Within AM05, ScV2Ga4 [I4/mmm] is found to have a DOS within ~0.2 eV of EF of 0.531 states/eV per atom.
Within r²SCAN, Rb3ReH6 [Fm-3m] is found to have a DOS within ~0.2 eV of EF of 0.611 states/eV per atom, a spin polarisation of the electronic states near the Fermi level of -100 %, a c11 of 57.82 GPa, a c12 of 9.00 GPa, a c44 of -3.67 GPa and a largest local spin magnetic moment μ_spin of 1.926 μB.
Within PBEsol+DMFT, Y2FeAu [P4/mmm] (+0.75% biaxial strain in the (001) plane) is found to have a maximum long-time d-shell magnetic moment in the paramagnetic phase of 0.954 μB, a largest instantaneous d-shell magnetic moment of 1.946 μB and a QP mass enhancement of 1.782.
Within HSE, yttrium rhenium platinum silicide (Y2RePt3Si4) [P-4m2] (under biaxial strain of +4.5% in the (001) plane, other dimensions fixed) is found to have a DOS within ~0.2 eV of EF of 0.299 states/eV per atom, a ΔE vs. the undeformed cell of 76.40 meV/atom and a ⟨σ∥⟩ (tension positive) of 14.48 GPa.
BMn6Si2 [P-62m] (ferromagnetic configuration) was studied in GGA-PBEsol, where its total magnetic moment per atom equals 0.8 Bohr magnetons per atom.
the Lu-Ni compound LuNi2 [Fd-3m] (at the lattice parameters of ScNi2) was studied in HSE, where its calculated band-gap energy equals 0.0 eV.
scandium iron antimonide (ScFeSb) [P63mc] (antiferromagnetic order between adjacent (0001) planes) was studied in GGA-PBEsol, where its calculated band-gap energy equals 0.0 eV.
the Ag-Cu-Au compound Ag5Cu2Au [Amm2] was studied in TM (remark: doubtful: it includes the strain energy of another functional's geometry), where its E − E(Pmm2 ordering) equals 21.84 meV/atom.
the Ti-Pb compound Ti8Pb [I4/mmm] was studied in PBEsol+DMFT, where its maximum long-time d-shell magnetic moment in the paramagnetic phase equals 0.197 μB, its largest instantaneous d-shell magnetic moment equals 1.690 μB and its QP mass enhancement equals 1.221.
Within HSE, lanthanum manganese palladium phosphide (La2MnPd3P4) [P-4m2] (remark: not the ground state; doubtful) is found to have a compression modulus of 115 GPa.
CI4 [I-42m] (+0.8% [110] uniaxial strain) was studied in r2SCAN+D4, where its calculated lowest direct band-gap energy E_dir equals 1.347 eV.
palladium germanide (Pd7Ge) [Fm-3m] (under biaxial strain of -1.2% in the (001) plane) was studied in PET-OMat-S (machine-learned potential), where its average volume per atom equals 15 Å³/atom.